Simulation summary

MgBeGe2P4 in I-4 by PET-OMAD-S (machine-learned potential) → arithmetic mean of the Voigt and Reuss shear moduli 39.04 GPa, Young's modulus (Voigt–Reuss–Hill average) 100.1 GPa, C11 110.9 GPa, C12 58.47 GPa, C13 59.10 GPa, C33 115.7 GPa
titanium zirconium bismuth antimonide (Ti2Zr2BiSb) in Cmcm, orthorhombic by PET-OMat-S (machine-learned potential) → arithmetic mean of the Voigt and Reuss shear moduli 25.51 GPa, Young's modulus (Voigt–Reuss–Hill average) 69.88 GPa, largest normal-mode wavenumber at the simulation cell's Brillouin-zone center 234.6 cm^-1, Hill-averaged Poisson ratio 0.370, polycrystalline longitudinal sound velocity 4.012 km/s, S-wave velocity of the polycrystalline material 1.825 km/s
ordered GaP0.2Sb0.8 in R3m, rhombohedral by PET-OMat-S (machine-learned potential) → arithmetic mean of the Voigt and Reuss shear moduli 29.48 GPa, Young's modulus (Voigt–Reuss–Hill average) 73.38 GPa, C11 90.92 GPa, C12 28.76 GPa, C13 22.43 GPa, C33 101.5 GPa
Fe-Ru-Ga compound FeRuGa6 in Pmn2_1, orthorhombic by B3LYP → arithmetic mean of the Voigt and Reuss shear moduli 65.43 GPa, Young's modulus (Voigt–Reuss–Hill average) 161.8 GPa, largest normal-mode wavenumber at the simulation cell's Brillouin-zone center 312.8 cm^-1, energy of mixing ΔE_mix (reference states: FeGa3 and RuGa3, both in space group P42/mnm) 4.621 meV/atom, Hill-averaged Poisson ratio 0.236, polycrystalline longitudinal sound velocity 5.244 km/s
Rh-Cu-Al compound RhCu2Al3 in Cmmm, orthorhombic by MACE-MPA-0 (machine-learned potential) → arithmetic mean of the Voigt and Reuss shear moduli 40.41 GPa, Young's modulus (Voigt–Reuss–Hill average) 111.3 GPa, Hill-averaged Poisson ratio 0.377, polycrystalline longitudinal sound velocity 5.613 km/s, S-wave velocity of the polycrystalline material 2.493 km/s, elastic-constant Debye temperature TD 354.1 K
Y2ScCuAg2O6 in C2, monoclinic by DFT (PBEsol) → arithmetic mean of the Voigt and Reuss shear moduli 35.43 GPa, Young's modulus (Voigt–Reuss–Hill average) 97.18 GPa, largest normal-mode wavenumber at the simulation cell's Brillouin-zone center 637.7 cm^-1, energy of mixing ΔE_mix (reference states: Y2ScCu3O6 and Y2ScAg3O6, both in space group C2/m) 12.85 meV/atom, Hill-averaged Poisson ratio 0.372, polycrystalline longitudinal sound velocity 5.585 km/s
Lu2Cu2S2TeSe in Cm by MACE-MPA-0 (machine-learned potential) → arithmetic mean of the Voigt and Reuss shear moduli 26.39 GPa, Young's modulus (Voigt–Reuss–Hill average) 67.22 GPa, Hill-averaged Poisson ratio 0.274, polycrystalline longitudinal sound velocity 3.524 km/s, S-wave velocity of the polycrystalline material 1.968 km/s, elastic-constant Debye temperature TD 230.1 K
ordered Zr0.25Ti0.75Zn in P4mm, tetragonal by PET-MAD-S 1.6 (machine-learned potential) → arithmetic mean of the Voigt and Reuss shear moduli 48.34 GPa, Young's modulus (Voigt–Reuss–Hill average) 123.3 GPa, C11 142.5 GPa, C12 52.61 GPa, C13 75.23 GPa, C33 132.8 GPa
B5N4Sb in I-4, tetragonal by PET-OMAD-S (machine-learned potential) → arithmetic mean of the Voigt and Reuss shear moduli 215.9 GPa, Young's modulus (Voigt–Reuss–Hill average) 487.0 GPa, C11 465.0 GPa, C12 60.88 GPa, C13 104.9 GPa, C33 494.8 GPa
ordered Cd0.5Zn0.5S0.75Se0.25 in Amm2, orthorhombic by PET-OMAD-S (machine-learned potential) → arithmetic mean of the Voigt and Reuss shear moduli 23.43 GPa, Young's modulus (Voigt–Reuss–Hill average) 62.71 GPa, Hill-averaged Poisson ratio 0.338, polycrystalline longitudinal sound velocity 4.436 km/s, S-wave velocity of the polycrystalline material 2.193 km/s, elastic-constant Debye temperature TD 259.2 K
ordered AgAlS0.5Se1.5 in C2, monoclinic by DFT (LDA) → arithmetic mean of the Voigt and Reuss shear moduli 19.94 GPa, Young's modulus (Voigt–Reuss–Hill average) 53.78 GPa, Hill-averaged Poisson ratio 0.349, polycrystalline longitudinal sound velocity 4.158 km/s, S-wave velocity of the polycrystalline material 2.003 km/s
Ga2GeTe in I-42d, tetragonal by DFT (LDA) → arithmetic mean of the Voigt and Reuss shear moduli 33.11 GPa, Young's modulus (Voigt–Reuss–Hill average) 82.92 GPa, C11 86.11 GPa, C12 41.16 GPa, C13 39.79 GPa
cobalt zirconium germanide (Co2ZrGe2) in I4/mmm, tetragonal by PET-OMat-S (machine-learned potential) → arithmetic mean of the Voigt and Reuss shear moduli 68.32 GPa, Young's modulus (Voigt–Reuss–Hill average) 178.9 GPa, C11 223.6 GPa, C12 117.3 GPa, C13 121.3 GPa, C33 245.0 GPa
TaWVC3 in R3 by PET-OMAD-S (machine-learned potential) → arithmetic mean of the Voigt and Reuss shear moduli 176.6 GPa, Young's modulus (Voigt–Reuss–Hill average) 443.7 GPa, C11 511.5 GPa, C12 162.1 GPa, C13 180.1 GPa, C33 696.0 GPa
Y3Ir2Au in P4/mmm by MACE-MPA-0 (machine-learned potential) → arithmetic mean of the Voigt and Reuss shear moduli 35.71 GPa, Young's modulus (Voigt–Reuss–Hill average) 96.48 GPa, C11 145.3 GPa, C12 92.39 GPa, C13 88.00 GPa, C33 143.1 GPa
BeZnGe2N4 in I-4, tetragonal by PET-OMat-S (machine-learned potential) → arithmetic mean of the Voigt and Reuss shear moduli 114.6 GPa, Young's modulus (Voigt–Reuss–Hill average) 281.5 GPa, C11 270.6 GPa, C12 116.5 GPa, C13 126.2 GPa, C33 276.6 GPa
CdZn4S4Te in R3m by MACE-MPA-0 (machine-learned potential) → arithmetic mean of the Voigt and Reuss shear moduli 21.79 GPa, Young's modulus (Voigt–Reuss–Hill average) 57.61 GPa, C11 81.08 GPa, C12 39.88 GPa, C13 33.59 GPa, C33 112.3 GPa
tin silicide (SnSi5) in P3m1, trigonal by GFN1-xTB (tight binding) → arithmetic mean of the Voigt and Reuss shear moduli 35.61 GPa, Young's modulus (Voigt–Reuss–Hill average) 92.45 GPa, C11 125.9 GPa, C12 51.24 GPa, C13 45.42 GPa, C33 152.3 GPa
RbK2TlI4 in P2/m by SevenNet-l3i5 (machine-learned potential) → arithmetic mean of the Voigt and Reuss shear moduli 3.08 GPa, Young's modulus (Voigt–Reuss–Hill average) 8.42 GPa, Hill-averaged Poisson ratio 0.369, polycrystalline longitudinal sound velocity 1.969 km/s, S-wave velocity of the polycrystalline material 0.897 km/s, elastic-constant Debye temperature TD 83.10 K
Ga2Al2AsBi3 in P3m1, trigonal by optPBE-vdW → arithmetic mean of the Voigt and Reuss shear moduli 21.24 GPa, Young's modulus (Voigt–Reuss–Hill average) 54.00 GPa, C11 68.74 GPa, C12 28.49 GPa, C13 18.14 GPa, C33 86.95 GPa
MgHg2Zn3Se6 in P3m1 by MACE-MPA-0+D3(BJ) (machine-learned potential) → arithmetic mean of the Voigt and Reuss shear moduli 15.98 GPa, Young's modulus (Voigt–Reuss–Hill average) 43.64 GPa, C11 74.41 GPa, C12 45.33 GPa, C13 36.80 GPa, C33 100.4 GPa
ordered Sb0.5As0.5Bi3 in R3m, rhombohedral by DFT (PBEsol) → arithmetic mean of the Voigt and Reuss shear moduli 16.72 GPa, Young's modulus (Voigt–Reuss–Hill average) 43.93 GPa, Hill-averaged Poisson ratio 0.314, polycrystalline longitudinal sound velocity 2.584 km/s, S-wave velocity of the polycrystalline material 1.346 km/s, elastic-constant Debye temperature TD 140.3 K
BaSbH in R3m, rhombohedral by PET-MAD-S 1.6 (machine-learned potential) → arithmetic mean of the Voigt and Reuss shear moduli 15.49 GPa, Young's modulus (Voigt–Reuss–Hill average) 39.10 GPa, C11 47.26 GPa, C12 15.06 GPa, C13 21.16 GPa, C33 37.64 GPa
lead tin mercury telluride (Pb2Sn3HgTe6) in Cm, monoclinic by SevenNet-l3i5 (machine-learned potential) → arithmetic mean of the Voigt and Reuss shear moduli 16.55 GPa, Young's modulus (Voigt–Reuss–Hill average) 42.95 GPa, Hill-averaged Poisson ratio 0.298, polycrystalline longitudinal sound velocity 2.820 km/s, S-wave velocity of the polycrystalline material 1.514 km/s, elastic-constant Debye temperature TD 156.4 K
Pt-Au-Cu compound Pt2AuCu5 in I4/mmm, tetragonal by PET-OMAD-S (machine-learned potential) → arithmetic mean of the Voigt and Reuss shear moduli 56.23 GPa, Young's modulus (Voigt–Reuss–Hill average) 152.3 GPa, C11 264.0 GPa, C12 109.9 GPa, C13 156.2 GPa, C33 197.6 GPa
In4Al2PAs5 in P3m1, trigonal by PET-MAD-S 1.6 (machine-learned potential) → arithmetic mean of the Voigt and Reuss shear moduli 30.47 GPa, Young's modulus (Voigt–Reuss–Hill average) 78.61 GPa, C11 105.2 GPa, C12 46.45 GPa, C13 32.46 GPa, C33 129.2 GPa
HfV2TaC4 in Pmm2 by PET-OMAD-S (machine-learned potential) → arithmetic mean of the Voigt and Reuss shear moduli 164.7 GPa, Young's modulus (Voigt–Reuss–Hill average) 410.8 GPa, Hill-averaged Poisson ratio 0.247, polycrystalline longitudinal sound velocity 6.878 km/s, S-wave velocity of the polycrystalline material 3.984 km/s, elastic-constant Debye temperature TD 607.2 K
ordered InP0.25As0.5Sb0.25 in P-4m2, tetragonal by PET-OMAD-S (machine-learned potential) → arithmetic mean of the Voigt and Reuss shear moduli 23.14 GPa, Young's modulus (Voigt–Reuss–Hill average) 60.47 GPa, C11 87.30 GPa, C12 25.80 GPa, C13 42.97 GPa, C33 70.78 GPa
magnesium mercury chloride (MgHg2Cl6) in C2/m, monoclinic by PET-OMat-S+D3(BJ) (machine-learned potential) → arithmetic mean of the Voigt and Reuss shear moduli 6.49 GPa, Young's modulus (Voigt–Reuss–Hill average) 17.64 GPa, Hill-averaged Poisson ratio 0.359
Cs3RbAuI2Cl in Pm, monoclinic by SevenNet-l3i5+D3(BJ) (machine-learned potential) → arithmetic mean of the Voigt and Reuss shear moduli 3.86 GPa, Young's modulus (Voigt–Reuss–Hill average) 10.38 GPa, largest normal-mode wavenumber at the simulation cell's Brillouin-zone center 109.1 cm^-1, energy of mixing ΔE_mix (reference states: Rb4AuI2Cl and Cs4AuI2Cl, both in space group P2/m) 1.218 meV/atom, Hill-averaged Poisson ratio 0.346, polycrystalline longitudinal sound velocity 1.979 km/s
Cd7HgTe8 in P3m1 by PET-MAD-S 1.6 (machine-learned potential) → arithmetic mean of the Voigt and Reuss shear moduli 13.46 GPa, Young's modulus (Voigt–Reuss–Hill average) 36.13 GPa, C11 57.60 GPa, C12 30.89 GPa, C13 25.19 GPa, C33 66.14 GPa
ordered Ba0.5Sr0.5LuSe3 in Cm, monoclinic by DFT (PBEsol) → arithmetic mean of the Voigt and Reuss shear moduli 14.85 GPa, Young's modulus (Voigt–Reuss–Hill average) 38.33 GPa, Hill-averaged Poisson ratio 0.291, polycrystalline longitudinal sound velocity 2.939 km/s, S-wave velocity of the polycrystalline material 1.597 km/s